Simulation summary

We ran rev-vdW-DF2 on COOH adsorbed on Mo(110) precovered with 5.3 Br per nm² (1.12 nm² cell) (remark: the layer rearranges into a higher form than its reference, and a lower one may exist) and found that its shortest interfacial O–Mo bond, adsorbate O to surface Mo is 2.16 angstrom, its shortest interfacial C–Mo bond, adsorbate C to surface Mo is 2.17 angstrom, its longest O-C bond length in the adsorbate is 1.38 angstrom and its internal O-H bond length of the adsorbate is 0.98 angstrom.